{"compound": "a-SiO2 with OH coverage of 4.1 nm⁻²", "system": "surface O atom (bonded to Si, and to Hf of the adsorbate; 0.7 Å below the adsorbate-free surface's top heavy atom) beside reacted Hf(OiPr)4 (split into C9H21HfO3 (on O) and C3H7O (on Si)), adsorbed at an areal density of 0.34/nm²", "method": "r²SCAN+rVV10", "remark": "one small patch, and a learned potential made the glass; the surface is metastable, as it has a lower form; other products may be lower", "bond length O-Si [Å]": 1.58, "bond length O-Hf (to the adsorbate) [Å]": 2.02}